DFT results

[HSE06 on r²SCAN geometries] low-density non-crystalline InGaZnO4 (mass density 4.75 g/cm³), O atom (bonded to 1 In and 2 Ga; 3.75 Å from the defect) at interstitial H (charge +1; as a hydroxyl; nearest metals Ga at 2.5 Å, In at 2.8 Å, In at 2.9 Å, In at 3.0 Å and In at 3.0 Å) (remark: such values missed their lab check; a learned potential made the glass; includes a lasting rearrangement of the glass): ¹⁷O quadrupolar coupling constant C_Q = 5.25 MHz
[rev-vdW-DF2] bare monoclinic HfO2(-111), ordered monolayer of the thiol C12H23F3S (R-SH → RS* + H*, R = 12,12,12-trifluorododecyl, H* on a surface anion) (remark: not checked against measurements; a small difference, which magnifies errors; at one density or more, protons moved, so the layer isn't quite the equation's product): incremental reaction energy per added molecule (2.29 → 4.58 nm⁻², negative if exothermic) = -1.2 eV
[vdW-DF2] Sn(NMe2)4 adsorbed on bare Rh(111), coverage 1.01 per nm², intact (remark: the same calculation in r2SCAN+rVV10 missed its lab check; partly dissociated, with a bond stretched by over 18%; at best metastable, as a reacted form is lower in r2SCAN+rVV10): adsorption energy (negative if bound) = -2.79 eV
[r²SCAN+rVV10] bare Ir(111), reaction NMe2* → MeN=CH2* + H* (ligand's decomposition on a metal; following HNMe2 → NMe2* + H), 1.02 nm² cell: ZPE correction to the barrier = -0.10 eV, ΔE_ZPE of the reaction = -0.12 eV
[rev-vdW-DF2] the reaction CHC(C)O* + O* → CC(C)O* + OH* on Mo(321) (remark: not checked against measurements): ΔE_rxn (species adsorbed separately) = 0.76 eV
[scalar-relativistic PBE0] isolated P⁰–Os⁰ atom pair, energies in the center-of-mass system, classical scattering by the repulsive branch of the lowest state identified (remark: not checked against measurements): transport cross section at 100 eV = 3.92 Å², transport cross section at 300 eV = 2.48 Å², transport cross section at 1000 eV = 1.32 Å², transport cross section at 3000 eV = 0.674 Å²
[RPBE on rescaled r²SCAN geometries] CoSi2 (space group No. 225), freestanding [100]-oriented nanowire, 1.64 nm in diameter,, wire stoichiometry Co30Si60, 90 atoms in the 1D unit cell (remark: partly reconstructed from the ideal cut): N(EF) = 0.433 states/(eV atom)
[optB88-vdW//r²SCAN+rVV10] clean (110) surface of tungsten, NH3 adsorbed on a full inhibitor layer of butanethiol (bound by BuSH → C4H9* + S* + ½ H2; 2.7 per nm²), A = 1.48 nm² per cell (remark: r2SCAN+rVV10 missed its lab check on layers' densities and losses; includes a rearrangement of the surface): adsorption energy for molecular (undissociated) adsorption, negative if favourable = -0.37 eV
[r2SCAN meta-GGA] amorphous In-Ga-O with In:Ga = 1:5, Ga atom (neighbours O at 1.82, 1.88, 1.90, 1.91 and 2.34 Å; nearest metal Ga at 2.77 Å; 4.6 Å from the defect) at an O vacancy (charge +1; the missing O was bonded to 3 Ga; nearest metals Ga at 1.8 Å, Ga at 1.8 Å, Ga at 2.1 Å, Ga at 3.6 Å and Ga at 3.7 Å) (remark: a learned potential made the glass; this form is never the stable one in HSE06): s contribution to the local spin moment in the PAW sphere = 0.006 electrons, p spin population ρp inside the atom's PAW sphere = 0.003 electrons, local d spin magnetization in the PAW sphere = 0.001 electrons
[r²SCAN+rVV10//rev-vdW-DF2] Ti(NH2)F2* → TiF2* + NH2* on N/Ti-terminated TiN(100) (remark: this method puts whole depositions too far uphill): ΔE_rxn (species adsorbed separately) = 1.07 eV
[rev-vdW-DF2//r²SCAN+rVV10] β-Si3N4(0001) with 6.0 × 10^14 cm⁻² NH2 and 6.0 × 10^14 cm⁻² NH, etch step (*N)2(*NH)SiF + CH2F2(g) → (*N)2SiF2 + *NH(CH2F) (CH2F2 breaking the Si-N back bond (to *NH)), surface area of 1.50 nm² per cell (remark: not checked against measurements): pre-reaction adsorption energy, negative for a bound state = -0.24 eV
[r²SCAN+rVV10] Dy-doped monoclinic HfO2 (P21/c) with Dy on 12.5% of cation sites and charge-compensating vacancies on 3.12% of O sites, zero stress, one Hf28Dy4O62 special quasirandom structure (SQS) (remark: not checked against measurements): mean high-frequency relative permittivity = 4.47